HSE06 hybrid DFT run on monoclinic HfO2 (space group P2_1/c, No. 14), Fe(i) defect, μ_tot(q = 0) = 2 μB, μ_tot(q = -1) = 1 μB (remark: the host also self-traps holes; such energies were too low in their lab check) finished: vertical transition energy for radiative hole capture, initial charge state -1 = 4.33 eV
HISS run on HfZrO4 (space group Pc), Al on Zr's site next to interstitial H, net spin 0 μB at charge 0 and 1 μB at charge -1 (remark: one charge is never the lowest (negative U); the host also self-traps holes; such values missed their lab check) finished: vertical transition energy for radiative hole capture, initial charge state -1 = 4.94 eV
DD-r2SCAN run on C (space group Fd-3m, No. 227), Ag(C) defect, μ_tot(q = 0) = 3 μB, μ_tot(q = -1) = 2 μB (remark: the spin is unsure; such values missed their lab check) finished: vertical emission energy for radiative electron capture at charge state 0 = 1.90 eV, E_abs for electron photoemission to the conduction band from q = -1 (vertical) = 2.17 eV, vertical transition energy for radiative hole capture, initial charge state -1 = 3.41 eV, vertical optical transition energy for hole ionization at q = 0 = 3.68 eV
HSE06 hybrid DFT run on θ-Al2O3 (space group C2/m), N on O's site, on the O site with 3 Al neighbours at a mean 1.83 Å, net spin 1 μB at charge +2 and 0 μB at charge +1, in a metastable form at charge +1 (remark: such energies were too low in their lab check) finished: vertical emission energy for radiative electron capture at charge state +2 = 3.13 eV, vertical optical transition energy for hole ionization at q = +2 = 3.45 eV